Calculated properties

Task: estimate the DFT (r2SCAN) result for BaW2O6 (C2/m).
Answer: lattice constant a 5.085 Å, lattice constant b 8.892 Å and lattice constant c 6.053 Å

Task: estimate the r2SCAN+D3(BJ) result for a two-dimensional (2D) nanosheet of AuAsTe (Pca21) (1 layer thick).
Answer: energy of formation 0.05 eV per atom

Task: estimate the DFT (r2SCAN) result for a (001) slab of Hf5TaRu6 (Immm) (slab thickness = 13.6 Å) (remark: doubtful).
Answer: density of states within about 0.2 eV of the Fermi level 0.494 states/eV per atom

Task: estimate the DFT (r2SCAN) result for a neutral Mo antisite on the Nb site (site 1 of 2) in TaNb3Mo4 (Pmmm) (32-atom supercell, referenced to the pure elements).
Answer: defect formation energy 0.03 eV

Q: What does DFT-LDA give for a two-dimensional (2D) nanosheet of SbSeCl (P3m1) (2-layer slab) (remark: doubtful)?
A: The ionization potential is 5.18 eV.

Task: estimate the DFT-LDA result for a (010) slab of Cs4PtO4 (C2/m) (slab thickness = 13.2 Å).
Answer: density of states within about 0.2 eV of the Fermi level 1.250 states/eV per atom

Q: What does hybrid DFT (HSE06) give for a (001) surface slab of SrZn (~12 Å thick, outermost Zn replaced by Si) (remark: doubtful: the cells may differ in a second way, such as a distortion that only some of them made, so their differences needn't come from the stated change)?
A: The work function is 2.33 eV.

Q: What does DFT (r2SCAN) give for Ag incorporated on the Mg sublattice in MgLa2GeO6 (R-3) (substitution level 1/4)?
A: The lattice constant a is 5.582 Å, the lattice constant c is 13.40 Å, the mean distance from the doped site to its 6 nearest neighbours is 2.203 Å and the change in volume per atom is 2.698 %.

Q: What does MS1 give for a (010) slab of KCN6O2 (P-1) (slab thickness = 12.1 Å) (remark: doubtful: it includes the strain energy of another functional's geometry)?
A: The surface energy is 0.09 J/m².

Q: What does DFT (r2SCAN) give for Mg6Cd9Bi2Se13 (Cm) (middle dopant–dopant configuration)?
A: The calculated widest gap near the Fermi level is 0.605 eV and the calculated gap between filled and empty levels is 0.605 eV.

Q: What does vdW-DF3-opt2 give for BaIn2Sb (P4mm)?
A: The density of states within about 0.4 eV of the Fermi level is 0.304 states/eV per atom.

Task: estimate the DFT (PBEsol) result for a (010) slab of MgLa2PtO6 (P21/c) (slab thickness = 5.6 Å).
Answer: ionization potential 5.14 eV

Task: estimate the PET-OMat-S (machine-learned potential) result for Sc4Ni6SiGe (P-3m1).
Answer: volume 14.1 Å³ per atom

Task: estimate the DFT-LDA result for a two-dimensional (2D) nanosheet of CoTeBr (C2/m) (5-layer slab).
Answer: electron affinity 4.79 eV

Q: What does hybrid DFT (HSE06) give for the (11-20) surface of CsCaSbBr6 (P312) (14.7 Å film)?
A: The surface energy is 0.13 J/m².

Q: What does DFT (r2SCAN) give for a neutral As antisite on the Al site (site 1 of 3) in GaAl5As6 (P-4m2) (supercell size: 48 atoms)?
A: The onset of strong absorption (10 per μm) is 2.767 eV, the reflectance at 589 nm is 29.00 %, the refractive index at 589 nm is 3.311, the extinction coefficient at 589 nm is 0.266, the refractive index at 193 nm is 1.303 and the extinction coefficient at 193 nm is 2.733.

Q: What does vdW-DF-C09 give for HfSnSe4 (P-1)?
A: The density of states within about 0.4 eV of the Fermi level is 0.346 states/eV per atom.

Q: What does hybrid DFT (HSE06) give for a (100) slab of SrGeOSe2 (P212121) (slab thickness = 7.0 Å)?
A: The calculated band gap is 3.32 eV.
Experimentally, bulk SrGeOSe2 (orthorhombic, P212121) has a band gap of 3.16 eV.

Task: estimate the r2SCAN+D3(BJ) result for Bi incorporated on the Zr sublattice in ZrGe2O6 (C2/c) (substitution level 1/4).
Answer: net spin moment of the cell 1 μB and largest spin moment on one atom 0.183 μB

Task: estimate the DFT (PBEsol) result for LaIrGe (P213).
Answer: Poisson's ratio (Hill average) 0.451, longitudinal speed of sound in a polycrystal 3.597 km/s, transverse speed of sound in a polycrystal 1.071 km/s and elastic Debye temperature 128.9 K

Task: estimate the hybrid DFT (HSE06) result for a neutral Bi antisite on the Fe site in Ba3Fe2BiO9 (P-3m1) (supercell size: 30 atoms).
Answer: density of states within about 0.4 eV of the Fermi level 0.054 states/eV per atom, spin polarisation near the Fermi level -3.48 %, net spin moment of the cell 13.24 μB and largest spin moment on one atom 4.103 μB

Q: What does DFT (PBEsol) give for a (100) slab of BaIr2In5 (Immm) (slab thickness = 6.5 Å)?
A: The surface energy is 0.95 J/m².

Task: estimate the hybrid DFT (HSE06) result for Hg substituting for Zn (next to 3 S and 1 Te) in Zn4SSeTe2 (R3m) (1 in 16).
Answer: calculated widest gap near the Fermi level 1.228 eV and calculated gap between filled and empty levels 1.228 eV

Q: What does hybrid DFT (HSE06) give for Ga incorporated on the Mg sublattice in Mg2ZrO4 (I41/amd) (substitution level 1/8)?
A: The calculated widest gap near the Fermi level is 5.261 eV and the calculated gap between filled and empty levels is 0.000 eV.